DFT results

| Crystal | Space group | System | Theory | Remark | Result |
|---|---|---|---|---|---|
| Co2Ge | - | (100) film, about 7 Å thick | r²SCAN | - | magnetization M 0.96 μB per atom |
| PdGa5 | I4/mcm | neutral N_i, 24-atom host supercell, Pd-rich regime | r²SCAN | doubtful | formation energy 0.61 eV |
| TiMoPd6 | Pmm2 | neutral v_Ti, simulation box of 32 atoms | HSE06 | - | DOS within ~0.4 eV of E_F 0.509 states/eV per atom |
| KLiCrO4 | I-4 | - | r²SCAN | - | conduction-band effective mass 4.49 mₑ |